DFT results

We ran a device simulation on DFT inputs on CdGeN2 [No. 122] (light: 520, lifetime: 1, gap: HSE06, bands: semilocal, hole mobility: 8) (remark: with an input set by hand) and found that its hole mobility (μ_h) of the cell's absorber is 8.0 cm² V⁻¹ s⁻¹.